DFT results

When Fm-3m Cu(111) on C2/m TaTe2(20-1) is calculated with r2SCAN+rVV10, the W_sep is 1.21 J/m^2, the shortest interatomic distance across the interface is 2.57 angstrom and the work function of Cu minus that of TaTe2 is -0.0890 eV.